First-principles data

| compound | case | method | remark | ΔE_ads (negative means binding) [eV] |
|---|---|---|---|---|
| RuCp2 adsorbed on amorphous SiO2 with 2.1 OSiMe3 and 2.1 OH per nm² | coverage 0.69 per nm², intact | HSE06-D3//r²SCAN+rVV10 | not checked against measurements; distant slab atoms move, so it may depend on the cell's size; one small patch, and a learned potential made the glass; the surface is metastable, as it has a lower form | -0.93 |